Computed values

formula	case	functional	remark	result
atomic Cl adsorbed on α-cristobalite SiO2(101) with 4.9 single silanols per nm²	coverage of 0.61 nm⁻²	r2SCAN+rVV10	this method missed its lab check	adsorption energy (negative if bound) -0.48 eV; adsorption energy (against half a free Cl2 molecule) 0.83 eV
SiMe3(NHSiMe3) adsorbed on Si(111), with one H on each top Si atom	not dissociated, surface concentration 0.87E14 cm-2	r2SCAN+rVV10	not checked against measurements	adsorption energy (negative if bound) -0.39 eV